First-principles data

When rutile GeO₂ (P42/mnm) doped with Mo on 6.25% of the Ge sites (2.2×10²¹ cm⁻³) (neutral dopants in a periodic supercell, undoped r2SCAN lattice parameters, without SOC) is calculated with r2SCAN meta-GGA (remark: not checked against measurements; other states lie between the host-like edges), the computed change in the band gap on doping (between the host-like band edges) is 0.312 eV.
When a free-standing (001) nanofilm (thickness 1.09 nm) of HfSi₂ in Cmcm, No. 63 (number of atomic layers N = 6) is calculated with r2SCAN meta-GGA, the relaxed interlayer spacing (layers 1 and 2 from the top) is 1.764 Å, the relaxed interlayer spacing (layers 2 and 3 from the top) is 1.870 Å and the relaxed interlayer spacing (layers 3 and 4 from the top) is 1.813 Å.
We ran PBEsol with a finer k-mesh on r2SCAN+rVV10 geometries on a slab of Pca2_1 Hf₀.₅Zr₀.₅O₂(111) in contact on both sides with the (111) surface of short-circuited platinum electrodes (6 cation planes thick, ordered alloy, fcc Pt strained to fit the film, abrupt single-domain model, polarization counted from cubic fluorite, with 1/2 H added for each outermost cation at its top interface, at the bottom electrode) (remark: the same calculation in r2SCAN+rVV10 missed its lab check; an electrode reconstructed; includes any change in the interface's bonding) and found that its change in the electron barrier on polarization switching (pointing away from the electrode minus toward it) is 0.06 eV.
When Mg on Si's site next to P on C's site in 4H-SiC in P63mc (4H polytype, charge +2, C3v symmetry) is calculated with RPBE at r2SCAN's lattice (remark: the ground state's spin is unsure), the mean distance from Mg to 3 C neighbours (for the defect's Mg) is 2.080 Å.
When C atom adsorption on the (111) surface of Ir in Fm3̄m, No. 225 (vicinal (332) face without reconstruction, 12.5 Å terraces separated by close-packed B ledges (triangular microfacets), one C per 8.1 Å of ledge, occupying an fcc hollow at the centre of the terrace and bonding to 3 terrace Ir) is calculated with GGA-PBEsol (remark: not checked against measurements; on a coarse k-mesh; may be a saddle), the energy above its best site in the terrace's middle is 0.30 eV.
When H₂O* on Mo(321) with C5H5 preadsorbed at 2.4 nm⁻² (periodic surface cell of 1.67 square nanometres) is calculated with rev-vdW-DF2 (remark: the layer has a lower arrangement that the search missed), the shortest bond from adsorbate O to surface Mo is 2.42 Å and the longest O-H bond length within the adsorbate is 1.00 Å.
When an O atom (bonded to 3 In and 1 Ga; to 2 In and 2 Ga without the defect; 2.39 Å from the defect) at an O vacancy with one H 2.9 Å away (charge -1; as H on metal; the missing O was bonded to 2 In and 2 Ga; the metals nearest to the vacant site are Zn at 0.9 Å, In at 2.2 Å, In at 2.4 Å, Ga at 2.6 Å and Zn at 3.4 Å) in amorphous In-Ga-Zn oxide (In:Ga:Zn = 2:3:1) is calculated with LAK on r2SCAN geometries (remark: such values missed their lab check; a learned potential made the glass; metals trap two of the electrons, and in HSE06 such forms are almost never as stable as charge +1), the quadrupole coupling C_Q of ¹⁷O is -1.85 MHz.
When interstitial platinum in α-Al₂O₃ (lowest-energy state along the hop path) is calculated with HSE06 hybrid DFT (remark: a rival form or path lies close; not checked against measurements), the relaxation volume (charge +2, Fermi level at the valence band top) is 22.7 Å³ and the relaxation volume (charge +2, Fermi level at the conduction band bottom) is 39.1 Å³.
We ran HSE06//r2SCAN+rVV10 on initially clean anatase TiO₂(001) after substitution of 5.5 O atoms per nm², each by 2 F (in-plane supercell area: 1.28 nm2) (remark: the starting surface has a lower form) and found that its highest occupied level of the slab's upper half (relative to vacuum) is -9.89 eV and its lowest unoccupied level of the slab's upper half (relative to vacuum) is -5.98 eV.
When N on B's site next to interstitial H in h-BN in P63/mmc (at the measured lattice, charge -2, spin 1/2, about C1 symmetry, nucleus: B with 4 N at 1.53 to 1.56 Å, 1.56 Å from the atom with the most spin) is calculated with HSE06 hybrid DFT (remark: in a test radical the isotropic part was over 25% off the all-electron value), the isotropic ¹¹B hyperfine coupling a is -12.7 MHz and the axial ¹¹B hyperfine coupling b (A∥ = a + 2b) is 1.99 MHz.
When the reaction HfCp(NH)Cl* → Hf(NH)Cl* + (Cp)* on Hf/N-terminated HfN(100) is calculated with harmonic transition-state theory on RPBE//rev-vdW-DF2 (remark: the barrier may be too low, as DFT didn't follow the whole path; a much lower path may exist; DFT didn't follow the whole path), the log10 of the forward rate constant in s⁻¹ (200 °C) is -3.0, the log10 of the forward rate constant in s⁻¹ (300 °C) is -0.2, the log10 of the forward rate constant in s⁻¹ (400 °C) is 1.8 and the log10 of the backward rate constant in s⁻¹ (300 °C, per site at unit coverages) is 4.2.
When the pre-reaction complex of the gas-phase protolysis IrCl₃ + CH₃CH(CH₃)OH → Ir(CH₃CH(CH₃)O)Cl₂ + HCl (S = 1) is calculated with ωB97M-V//ωB97X-D3(BJ) (remark: not checked against measurements; strong spin-orbit coupling is left out), the enthalpy at 298 K relative to the separated reactants is -144.3 kJ/mol.
When a Si atom (bonded to 4 O at 1.60 to 1.61 Å; 1.3 Å into the amorphous SiO2 from the interface) in a stack of SiO2 on diamond(111) is calculated with HSE06 hybrid DFT (remark: one small model of the interface), the intrinsic-atomic-orbital (IAO) charge of Si (ground state) is 1.82 e.
When a Zn atom (bonded to 3 O at 1.83 to 1.90 Å) in amorphous Ga-Zn oxide (Ga:Zn = 2:1) (defect-free, quenched sample 6) is calculated with r2SCAN meta-GGA (remark: such values missed their lab check; a learned potential made the glass), the quadrupole coupling C_Q of ⁶⁷Zn is 60.2 MHz and the field-gradient asymmetry η is 0.34.
When Nb_Ni in NiAl(100) (Al-terminated, site depth 4.3 Å) is calculated with rev-vdW-DF2, the height of Nb above the clean surface's top atoms is -4.20 Å, the displacement of Nb from the lattice site is 0.10 Å, the distance from Nb to the nearest Al is 2.61 Å, the distance from Nb to the nearest Ni is 2.90 Å, the Bader charge of Nb is -0.98 e and the largest displacement of a host atom is 0.21 Å.
We ran RPBE on r2SCAN geometries on Ge impurity in IrSi in Pnma, No. 62 (element-rich limits at μi = μi(pure element) or where a vacancy formation energy reaches zero, other compounds neglected) (remark: the same calculation in r2SCAN missed its lab check) and found that its equilibrium activation energy of diffusion by Si vacancies, from its most stable site (Ir-rich) is 3.04 eV and its equilibrium activation energy of diffusion by Si vacancies, from its most stable site (Si-rich) is 4.53 eV.
We ran RPBE on Ag at the (11-22)[1-100] symmetric tilt grain boundary in hcp Ru (one solute atom per 0.95 nm²) (remark: only its sign in r2SCAN was checked against measurements) and found that its Rice-Wang change in the work of separation per solute atom (negative if embrittling) (solute at its most stable site on either fracture surface) is -1.98 eV.
When an O atom (bonded to 2 In and 1 Zn; to 3 In and 1 Zn without the defect; 2.39 Å from the defect) at an O vacancy holding one H (charge +1; as H on metal; the missing O was bonded to 3 In and 1 Zn; nearest metals In at 2.3 Å, In at 2.4 Å, In at 2.4 Å, Zn at 2.7 Å and In at 2.9 Å) in amorphous InZnO_x (In/Zn = 2/1) is calculated with LAK on r2SCAN geometries (remark: such values missed their lab check; a learned potential made the glass; the structure isn't a minimum in HSE06; includes a lasting rearrangement of the glass), the quadrupole coupling C_Q of ¹⁷O is 4.35 MHz.
When P on Si's site next to Sn on Si's site in α-quartz SiO2 in P3221 (net spin 1 μB at charge 0 and 0 μB at charge -1, in a metastable form at charge -1) is calculated with r2SCAN meta-GGA, the mass-weighted displacement ΔQ between the charge states (0/-1) is 4.72 amu^½ Å and the largest displacement of an atom between the charge states (0/-1) is 0.55 Å.
When the gas-phase abstraction Ti(N(CH3)2)2Cl2 + H → Ti(N(CH3)2)2Cl + HCl is calculated with ωB97M-V//ωB97X-D3(BJ) (remark: this method missed its lab check on activation energies; a lower saddle may exist), the activation enthalpy at 298 K (from separated reactants, doublet path) is 55.2 kJ/mol.
When I-covered Nb(110) at a coverage of 13.0 I atoms/nm², starting from the clean surface (in-plane supercell area: 0.92 nm2) is calculated with r2SCAN+rVV10 (remark: a rebuilt layer, which a real surface needn't reach), the number of broken back bonds in the cell is 14.
When wurtzite AlN co-doped with Be (25% of cation sites) and Sn (25% of cation sites) (unstressed, one Al₂₄Be₁₂Sn₁₂N₄₈ SQS, uniform polarity inversion across the flat-layer hexagonal state) is calculated with DFT-LDA (remark: not checked against measurements), the switching barrier is 287.1 meV per formula unit, the energy of the reversed state relative to the start, with the dopants left in place is 8.5 meV per formula unit and the spontaneous polarization (half the charge switched along c) is 134.0 μC/cm².
When the reaction Ge-O + HBr → Ge-Br + H-O of one molecule with one Ge-O bond in GeO₂ in the amorphous state (for one 1.74 Å Ge–O bond chosen for its low-energy transition state, attacked Ge coordinated by 4 O, leaving O by 2 Ge, Ge–O–Ge angle 131°) is calculated with r2SCAN+rVV10 (remark: barely checked against measurements; a learned potential made the glass; probably about 0.2 eV too low, to judge by coupled cluster on molecules; the attacked bond doesn't fully break; a higher saddle may lie on the way), the transition-state energy (relative to the free gas and the empty glass) is -0.11 eV and the activation barrier (from the molecule's lowest state beside the bond) is 0.15 eV.
We ran RPBE//r2SCAN+rVV10 on the removal of one surface atom as GeBr(g) on Ge(110), H-capped at every top Ge atom, with Br in place of 0.7 H per nm² (in-plane supercell area: 1.36 nm2) (remark: not checked against measurements; an upper bound) and found that its removal energy (at the easiest site found, with any ligands taken from the surface) is 3.17 eV.
We ran rev-vdW-DF2 on Cl dopant at the coincidence-site-lattice interface between Ru(0001) and two stacked graphene sheets (interfacial area of 0.82 nm² per solute, 13:16 surface-cell matching, rotated 13.9°, strains of -1% and -1% applied to the graphene) (remark: the same calculation in r2SCAN missed its lab check; an idealized interface, with no sites tried inside the graphene) and found that its Rice-Wang change in the work of separation per solute atom (negative if embrittling) (solute on the graphene fracture surface) is -0.16 eV.
We ran r2SCAN ΔSCF on an O atom (of a hydroxyl; neighbours Zn at 1.96 Å (which has 4 O), Zn at 2.00 Å (5 O), In at 2.20 Å (6 O); H at 0.993 Å; 0.99 Å from the defect) at two interstitial H from a split H2 (charge 0; as one H on metal and a hydroxyl; the metals nearest to either H are Zn at 1.6 Å, Zn at 2.4 Å, Zn at 2.4 Å, Zn at 2.5 Å and In at 2.6 Å) in amorphous InZnO_x (In/Zn = 1/2) (remark: a learned potential made the glass) and found that its core-level O 1s binding-energy shift (relative to its element's mean in the defect-free film) is 1.56 eV.
We ran ωB97M-V//r2SCAN+rVV10 on the ligand transfer Cl* + Zn(C2H5)2 → C2H5* + ZnCl(C2H5), which hands C2H5 to a top Mg atom (originally bonded to 5 Cl) on MgCl₂ surface with (101̄4) orientation (in-plane supercell area: 1.56 nm2) (remark: not checked against measurements) and found that its adsorption energy before reaction (negative if bound) is -0.74 eV, its reaction energy (from the separated reactants to the adsorbed products, before desorption) is 0.48 eV and its reaction energy (from the separated reactants to the separated products, in the surface's lowest form found) is 1.01 eV.
We ran RPBE on an isolated aluminum adatom on the (0001) surface of titanium subjected to 3% tensile biaxial strain (remark: the same calculation in r2SCAN+rVV10 missed its lab check on metal adatoms) and found that its adsorption energy from the free atom (negative if bound) is -3.179 eV.
We ran DD-r2SCAN on the complex formed by lithium on the zinc site and silicon on the gallium site in ZnGaInO₄ in P2/m, No. 10 (ordered cations, spin moment of 1 μB in the +1 charge state and 0 μB in the 0 charge state) (remark: such values missed their lab check) and found that its vertical emission energy if radiative (electron capture at charge +1) is 1.47 eV and its vertical photoionization energy (hole release from charge +1) is 2.62 eV.
We ran r2SCAN+rVV10 on a short-circuited metal-ferroelectric-metal capacitor with (001)-oriented Pca21 ZrO₂ and IrAl(110) electrodes (8 cation planes thick, CsCl-type IrAl strained to fit the film, abrupt single-domain model, polarization counted from cubic fluorite, polarized from bottom to top, with one O moved from the film's outermost layer into the electrode at the bottom interface, one per 80 Å², neutral cell) (remark: not checked against measurements; an electrode reconstructed) and found that its number of electrons that the defect gives the bottom electrode's own atoms (Bader) is -0.30, its number of electrons that the defect gives the top electrode's own atoms (Bader) is -0.04, its Bader charge of the moved O is -1.40 e and its depth of the moved O past the electrode's first metal plane is 0.65 Å.
When an O vacancy in amorphous In-Zn oxide (In:Zn = 1:1) is calculated with DD-PBE0 (remark: a learned potential made the glass; not checked against measurements; only 8 of 28 sites gave a value; in r2SCAN it would probably ionise first at most sites; a larger cell would probably lower r2SCAN's barrier at most sites), the standard deviation over sites of the lowest single-hop barrier (charge 0, the vacancy moves) is 0.40 eV.
We ran r2SCAN-D4/SMD//B3LYP-D4 on the breaking of the Y-O bond in a cluster model of Y₂O₃, YF₂(H₂O)-OY(OH)₂(H₂O), by aqueous H₂O₂ along a pathway that preserves the latter's O-O bond (explicit solvation by 3 further H2O, 1 mol dm⁻³ etchant, mechanism in which the metal first coordinates the new ligand) (remark: this method missed its lab check; includes the metal's uptake of water; the metal may hold too few waters; forms with a further bridge, which can be much lower, were left out) and found that its Gibbs energy of the product complex relative to the separated reactants (25 °C) is -88.4 kJ/mol.